According to r2SCAN, PbIn2Li [P4/mmm] has a theoretical density of 7.50 g/cc, an energy relative to competing phases of 69 meV/atom, a cohesion energy of 2.43 eV/atom and a total density of states (TDOS) at EF of 0.38 per eV per atom.